Crystal, Space group, Case, Functional, Remark, Highest zone-center phonon [cm-1], observed
Ca5Te3SSe, Cm, -, GGA-PBEsol, without LO-TO splitting, 225, -
CrCdAlF₆, P312, with the lattice vectors of CrCdInF₆, r²SCAN, without LO-TO splitting, 490, -
Nb₅Ni, Cmmm, -, GGA-PBEsol, without LO-TO splitting, 254, -
Pd5Sn7, I4mm, -3% uniaxial strain along [100], PET-OMat-S (machine-learned potential), without LO-TO splitting, 192, -
Ru2CuAl, I4/mmm, on the lattice of Pt2CuAl, PET-OMat-S (machine-learned potential), without LO-TO splitting, 294, -
Zr₃Pb, Cmcm, -, SevenNet-0 (machine-learned potential), doubtful; without LO-TO splitting, 139, -
OsPdSb, F-43m, -, PET-OMat-S (machine-learned potential), without LO-TO splitting, 209, -
Pt₃S₂Se₄, P3m1, -, rVV10, without LO-TO splitting, 289, -
RuNi₂Ge₄, R-3m, -, MACE-MPA-0 (machine-learned potential), without LO-TO splitting, 230, -
Cs₂ScInI₄Br₂, P-1, -, r²SCAN, without LO-TO splitting, 234, -
ordered In₀.₅Al₀.₅Sb, Pmm2, -, PET-OMAD-S (machine-learned potential), without LO-TO splitting, 315, -
Cu2ZrTe3, C2/m, at 8 GPa, r²SCAN, without LO-TO splitting, 261, -
Sr₂AgAuO₄, C2/m, ε_biax = +1% in the (100) plane, HSE, without LO-TO splitting, 565, -
BaPdAlSi₂, I4mm, -, GGA-PBEsol, without LO-TO splitting, 309, -
MnFe2Al, Fm-3m, -, r²SCAN, not the ground state; doubtful; without LO-TO splitting, 316, -
Mg₃Co₂Ga, P4/mmm, -, r²SCAN, doubtful: it relaxed to a cell whose proportions differ from the given one's by over 8%; without LO-TO splitting, 271, -
K₂HfTeO₆, Fm-3m, +1.2% [001] uniaxial strain, GGA-PBEsol, without LO-TO splitting, 818, -
Ta₃Al₅, Cmmm, -, GAM, without LO-TO splitting, 377, -
ruthenium dioxide, P4₂/mnm, ε_biax = +3% in the (110) plane, SevenNet-l3i5 (machine-learned potential), without LO-TO splitting, 580, "unstrained RuO2 (rutile, P42/mnm): highest zone-centre phonon = 716 cm⁻¹ (single crystal, B2g, highest of Raman-active modes only, Raman scattering)"
RbLi2BiBr3Cl3, P1, -1% biaxial strain in the (100) plane, r²SCAN, without LO-TO splitting, 283, -
SrCuSn, P6₃/mmc, -, r²SCAN, without LO-TO splitting, 203, -
KHSe, I4mm, -, vdW-DF2, without LO-TO splitting, 2269, -
cubic CdO2, Pa-3, "-3.6% biaxial strain in the (110) plane, other dimensions held", GGA-PBEsol, without LO-TO splitting, 904, -
TiMnRhPb, F-43m, -, PET-OMat-S (machine-learned potential), without LO-TO splitting, 206, -